DFT results

r²SCAN+rVV10 run on bare CoSi2(111) slab whose topmost trilayer is Si–Co–Si, surface Si atom (bonded to 3 Co and 2 Si, and to Cl of the adsorbate; level with the adsorbate-free surface's top heavy atom; one of 2 alike) beside intact adsorbed GaCl3, coverage 0.91 per nm² (remark: partly dissociated, with a bond stretched by over 18%; at best metastable, as a reacted form is lower) finished: smallest bonded Si–Co distance = 2.25 Å, longest Si–Co bond = 2.29 Å, minimum bond distance r_min(Si–Si) = 2.56 Å, d_max(Si–Si) = 2.57 Å, d(Si–Cl_ads) = 2.23 Å